Simulation summary

* trigonal MnSn₂F₆ (P-3m1): r2SCAN+U+rVV10 magnetisation 0.43 T
* monoclinic TlUTe₂Br (P2₁/m): r2SCAN+rVV10 magnetisation 0.13 T
* monoclinic V₆O₁₃ (C2/m): r²SCAN magnetisation 0.22 T, spin polarisation at Fermi level 100 %
* Cr3Co (Pm-3n): r²SCAN magnetisation 0.016 T, spin polarisation at Fermi level 2 %
* rhombohedral Cu₂RuCl₆ (R-3): r2SCAN+rVV10 magnetisation 0.13 T, spin polarisation at Fermi level -100 %
* monoclinic Y₆C₂N (C2/m): r2SCAN+rVV10 magnetisation 0.056 T, spin polarisation at Fermi level -5 %
* cubic Ti₂Co₆B (Fm-3m): r²SCAN magnetisation 0.35 T, spin polarisation at Fermi level -85 %
* monoclinic NiTeF₂ (P2/c): r2SCAN+rVV10 magnetisation 0.33 T, spin polarisation at Fermi level -3 %